compound, space group, system, method, remark, result
gaseous NiH(acac), -, name: (acetylacetonato)hydridonickel, binary-encounter-Bethe (BEB) theory on Hartree-Fock orbitals with an ωB97M-V threshold, not checked against measurements; its ionization threshold is unsure; Hartree-Fock's electronic state may differ from DFT's, "electron-impact ionization rate coefficient (Maxwellian electrons, kT = 2 eV) 3.9e-16 m³/s; electron-impact ionization rate coefficient (Maxwellian electrons, kT = 3 eV) 2.9e-15 m³/s; electron-impact ionization rate coefficient (Maxwellian electrons, kT = 5 eV) 1.8e-14 m³/s; electron-impact ionization rate coefficient (Maxwellian electrons, kT = 10 eV) 9.8e-14 m³/s"
"CHOH* → CH* + OH* on TiSi2(021) (C49, Si-term., a < c < b)", -, -, r²SCAN+rVV10//rev-vdW-DF2, not checked against measurements, reaction energy (each species adsorbed separately) -2.44 eV
*RuCl2(CO)3 + *AlCl2 → *RuCl(CO)3 + *AlCl3 on Al-terminated RuAl(100), -, -, optB88-vdW//rev-vdW-DF2, this method puts whole depositions too far uphill, reaction energy (each species adsorbed separately) -1.13 eV
amorphous InGaZnO4 of low density (4.75 g/cm³), -, O atom (of those within 4 Å) whose 1s level changes most at an O vacancy holding two H (charge 0), r2SCAN, such values missed their lab check; a learned potential made the glass, size of the quadrupole coupling C_Q of ¹⁷O (mean over 8 sites) 4.06 MHz; size of the quadrupole coupling C_Q of ¹⁷O (lowest of 8 sites) 2.28 MHz; size of the quadrupole coupling C_Q of ¹⁷O (highest of 8 sites) 5.31 MHz; scatter (1σ) of the size of the quadrupole coupling C_Q of ¹⁷O (over 8 sites) 1.20 MHz
cubic HfN, "Fm-3m, #225", "Pt_Hf, Δμi ≤ 0 and vacancy E_f ≥ 0 as the only bounds on the rich limits, no limits from other compounds", optB86b-vdW on r²SCAN geometries, not checked against measurements, "solution energy (Hf-rich, Pt from bulk Pt) 4.68 eV; solution energy (N-rich, Pt from bulk Pt) 3.02 eV"
an adlayer of SiH3 on Ni(111), -, 0.85 nm² cell, r²SCAN+rVV10//rev-vdW-DF2, not checked against measurements, "mean formation energy per adsorbate (1.2 per nm², against SiH4(g) and H2(g)) -1.86 eV; mean formation energy per adsorbate (2.4 per nm², against SiH4(g) and H2(g)) -1.86 eV; mean formation energy per adsorbate (3.5 per nm², against SiH4(g) and H2(g)) -1.83 eV; mean formation energy per adsorbate (4.7 per nm², against SiH4(g) and H2(g)) -1.73 eV"
gaseous MoO(OMe)2, -, name: dimethoxooxomolybdenum, r²SCAN-D4//ωB97X-D3(BJ), not checked against measurements; a ground state's spin is unsure, vertical ionization energy 6.91 eV; adiabatic ionization energy 6.84 eV; vertical electron affinity 0.31 eV; adiabatic electron affinity 1.04 eV
the gas-phase dissociative ionization e⁻ + IrOCl4 → IrOCl3⁺ + Cl + 2 e⁻, -, -, ωB97M-V//ωB97X-D3(BJ), not checked against measurements, thermochemical threshold energy at 0 K 11.42 eV
the gas-phase ion-pair formation e⁻ + TeOCl → TeCl⁺ + O⁻ + e⁻, -, -, ωB97M-V//ωB97X-D3(BJ), not checked against measurements, thermochemical threshold energy at 0 K 10.88 eV
"Me2S adsorbed on hydroxylated α-Al2O3(0001), with 15.3 bridging OH per nm²", -, "molecular adsorbate, areal density 0.73 nm⁻²", r²SCAN+rVV10, -, "shortest hydrogen bond (O-H···S, from the surface's H to the acceptor) 2.50 Å"
F atom loss from gaseous AlFI to form AlI, -, -, PBE0-D3(BJ)//ωB97X-D3(BJ), not checked against measurements, bond dissociation energy at 0 K 4.67 eV
the gas-phase abstraction SiH3I + H → SiH3 + HI, -, -, transition-state theory with Eckart tunneling on CCSD(T)//ωB97X-D3(BJ), "this method's rates of abstraction were about tenfold off measurements; its basis overbinds saddles with such heavy atoms, so the barrier is probably too low", "log10 of the rate constant in cm³ molecule⁻¹ s⁻¹ (100 °C, high-pressure limit) -13.1; log10 of the rate constant in cm³ molecule⁻¹ s⁻¹ (200 °C, high-pressure limit) -12.3; log10 of the rate constant in cm³ molecule⁻¹ s⁻¹ (300 °C, high-pressure limit) -11.8; log10 of the rate constant in cm³ molecule⁻¹ s⁻¹ (400 °C, high-pressure limit) -11.5"
gaseous ReBr4, -, name: rhenium tetrabromide, ωB97M-V without VV10//ωB97X-D3(BJ), not checked against measurements, mean static electronic polarizability 20.0 Å³
Cl-terminated Si(001)-(2×1), -, "reaction H2(g) + Cl* → H* + HCl(g) (exchange with a surface group; the two bonds swap partners) at a surface Ge atom next to Si, 2.36 nm² slab cell", r²SCAN+rVV10, not checked against measurements; other bonds change too, "reaction energy (from the separated reactants to the separated products) 0.54 eV; reaction energy (from the separated reactants to the adsorbed products, before desorption) 0.40 eV; desorption energy of the gaseous product 0.15 eV"
the gas-phase dissociative electron attachment e⁻ + GeF4(PMe3) → GeF3(PMe3) + F⁻, -, -, ωB97M-V//ωB97X-D3(BJ), not checked against measurements, thermochemical threshold energy at 0 K 1.83 eV
"fluorinated (111) surface of cubic bixbyite In2O3, 3.4 F atoms/nm²", -, "reaction In(acac)2* + F* → In vacancy + InF(acac)2(g) at a top In atom (originally bonded to 3 O and 3 F), lateral cell area of 1.78 nm²", RPBE//r²SCAN+rVV10, not checked against measurements; a state may be metastable, desorption energy of the etch product 0.87 eV
gaseous Si(OH)(OtBu)2, -, name: bis(tert-butoxo)(hydroxo)silicon, binary-encounter-Bethe (BEB) theory on Hartree-Fock orbitals with an ωB97M-V threshold, not checked against measurements, total electron-impact ionization cross section at 8 eV 0.125 Å²; total electron-impact ionization cross section at 10 eV 0.416 Å²; total electron-impact ionization cross section at 12 eV 0.681 Å²; total electron-impact ionization cross section at 15 eV 2.27 Å²; total electron-impact ionization cross section at 20 eV 7.86 Å²; total electron-impact ionization cross section at 30 eV 17.0 Å²
substitutional C at the Ni site 1.4 Å below the Al-terminated NiAl(100) surface, -, C shifts off the site during geometry optimization, rev-vdW-DF2, -, height of C above the clean surface's top atoms 0.60 Å; displacement of C from the lattice site 1.96 Å; distance from C to the nearest Al 2.00 Å; Bader charge of C -2.75 e; largest displacement of a host atom 0.24 Å
free pair of neutral rubidium and strontium atoms, -, "lowest-energy state found, with respect to the isolated atoms", scalar-relativistic CCSD(T), not checked against measurements, interaction energy (2.6 Å apart) 2.532 eV; interaction energy (2.8 Å apart) 1.783 eV; interaction energy (3 Å apart) 1.235 eV; interaction energy (3.25 Å apart) 0.728 eV; interaction energy (3.5 Å apart) 0.375 eV; interaction energy (3.75 Å apart) 0.146 eV
pristine (0001) facet of Co, -, "ordered monolayer of the phosphonic acid C11H23O3P (R-PO(OH)2 → RPO3H* + ½ H2, R = undec-10-enyl), molecules packed at 3.17 per nm², 1 to a cell", rev-vdW-DF2, this kind of calculation missed its lab check, "monolayer thickness (from the uncoated surface's top atom to the molecules', not counting H) 10.5 Å"
H3PO4-assisted hydrolysis of the Si–O bond in the SiO2 cluster model Si(OSiH3)(OH)2-OSiH3 in aqueous solution, -, "3 extra explicit H2O, [etchant] = 1 M, associative pathway", ωB97M-V/C-PCM//B3LYP-D4, this method missed its lab check, "Gibbs energy barrier at 25 °C (largest rise from the reactants or any minimum reached first) 90.9 kJ/mol; log10 of the Eyring rate per bond in s⁻¹ (25 °C, 1 mol/L of etchant) -3.1"
bare monoclinic-phase ZrO2 (-111) substrate, -, "C atom (in C3H9Si; bonded to 3 H and Si; one of 3 alike) of the adsorbed product of the step SiMe3(NMe2) → SiMe3* + NMe2*, areal coverage of 0.75 per square nanometer", HSE06 ΔSCF on r²SCAN+rVV10 geometries, "its lab check passed, but had no case like this; the product may have lower forms", "core-level C 1s binding energy (from the vacuum level of the adsorbate-free surface, calibrated to one measured line) 289.43 eV"
clean Cu(111) surface versus an a-SiO2 surface with 4.1 OH groups per nm², -, "initial uptake of HfI4 after the inhibitor pyridine (100 Pa; a full layer wherever it stays), P_prec = 10 Pa", transition-state theory on rev-vdW-DF2//r²SCAN+rVV10 (no better than guessing on published processes), "this method missed its lab check on sticking probabilities; first steps on ideal surfaces, not a film's selectivity; one patch of a glass that a learned potential made; the reference surface relaxed to a lower form; the slab has a lower form; this approach missed its lab check on selectivity; uptake on Cu(111) is rough", log10 of the uptake rate on Cu(111) over that on SiO2 (150 °C) 0.0; log10 of the uptake rate on Cu(111) over that on SiO2 (250 °C) 0.0; log10 of the uptake rate on Cu(111) over that on SiO2 (350 °C) -0.8
SiHCl2(a) → SiHCl(a) + Cl(a) on the Ir(111) facet, -, -, r²SCAN+rVV10//rev-vdW-DF2, not checked against measurements, reaction energy (each species adsorbed separately) -0.60 eV